Crystal, Symmetry, Functional, Result, experiment
PbCu(SO4)(OH)2, P21/m, r2SCAN+rVV10, minimum H–O interatomic distance 0.97 Å; minimum S–O interatomic distance 1.47 Å; minimum Cu–O interatomic distance 1.92 Å; minimum Pb–O interatomic distance 2.36 Å, -
La₂ScMg₃, P4/mmm, r2SCAN, ρλ product along the least favorable axis 33.1 ×10⁻¹⁶ Ω m², -
iron(II) fluoride (FeF₂), C2/m, r2SCAN+U, J_s 0.41 T, "FeF2 (amorphous): saturation moment per atom 1.3 μB (film, approximate; saturated at high field, below 21 K, magnetization)"
HgZn(SeCN)4, I-4, HSE06, "theoretical smallest direct band-gap energy E_g,dir 3.65 eV; theoretical E_g (with SOC) 3.28 eV; theoretical minimum direct band gap with spin-orbit coupling 3.63 eV", -